First-principles data

| formula | space group | method | a [Å] | unit cell dimension b [Å] | lattice constant c [Å] | lattice angle β of the conventional cell [deg] |
|---|---|---|---|---|---|---|
| MoCo2As12 | C2/c | DFT (PBE) | 17.72 | 6.104 | 11.29 | 116.1 |